First-principles data

Within r2SCAN+rVV10, ScHf3Te2 (C2/m) is found to have a ρ of 9.44 g/cm³, a decomposition energy (negative if stable) of 29 meV atom⁻¹, an energy of cohesion of 5.61 eV atom⁻¹ and a density of states at the Fermi energy of 0.66 per eV per atom.